Simulation summary

- Ba2IrCu [Amm2, orthorhombic]: DFT-LDA formation energy -0.01 eV per atom
- YScAg4 [Cmmm, orthorhombic]: PET-OMat-S (machine-learned potential) formation energy -0.32 eV per atom
- BeS [P42/mnm, tetragonal]: WC formation energy -1.07 eV per atom; vs experiment: BeS (F-43m): formation enthalpy -56.1 kcal/mol (298 K)
- Hf2PdGa [Fm-3m, cubic]: PET-MAD-S 1.6 (machine-learned potential) formation energy -0.45 eV per atom
- LaNi3Rh2 [Cmmm, orthorhombic]: DFT (PBEsol) formation energy -0.32 eV per atom
- CsHSe [P21/m, monoclinic]: DFT (PBEsol) formation energy -0.72 eV per atom; vs experiment: CsHSe (Pm-3m): formation enthalpy -36.7 kcal/mol (298 K)
- TiVTa2C4 [P2/m, monoclinic]: r²SCAN+D3(BJ)+SOC formation energy -0.80 eV per atom
- TaPt [P4/nmm]: r²SCAN+D3(BJ) formation energy -0.68 eV per atom
- NiCu3Ag [Cm]: DFT (PBEsol) formation energy 0.10 eV per atom
- Al2BiSbO8 [Immm, orthorhombic]: vdW-DF-C09 formation energy -2.05 eV per atom
- Sn2Pb3GeTe6 [P1, triclinic]: HSE06 hybrid DFT formation energy -0.32 eV per atom
- BaSr3Pd [I4mm]: optB88-vdW formation energy -0.31 eV per atom
- TiVN [P4/mmm, tetragonal]: DFT-LDA formation energy -1.33 eV per atom
- HfNiSi [I4/mmm, tetragonal]: TM (remark: doubtful: it includes the strain energy of another functional's geometry) formation energy -0.91 eV per atom
- CrAuSe4 [P2/m, monoclinic]: HSE06 hybrid DFT formation energy -0.39 eV per atom
- Sb4Se3 [R-3m, rhombohedral]: optPBE-vdW formation energy -0.19 eV per atom
- BiSb3SeTe5 [R3m, rhombohedral]: r²SCAN+D3(BJ)-ATM formation energy -0.20 eV per atom
- TaMo4VC3 [P3m1, trigonal]: PET-OMat-S (machine-learned potential) formation energy -0.29 eV per atom
- Ti2Mo [I4/mmm, tetragonal]: OFR2 formation energy -0.05 eV per atom
- As3BN4 [P-43m, cubic]: RPA@r²SCAN formation energy 0.90 eV per atom
- PtGe2 [Pnnm, orthorhombic]: DFT-LDA formation energy -0.39 eV per atom
- ordered TiTa0.5Nb0.5Ge [P-4m2, tetragonal]: rev-vdW-DF2 formation energy -0.43 eV per atom
- ordered Al0.5In1.5SSe2 [P1, triclinic]: DFT (PBEsol) formation energy -0.59 eV per atom
- Zr2CuAs4 [P-4m2]: LAK (remark: doubtful: it includes the strain energy of another functional's geometry) formation energy -0.68 eV per atom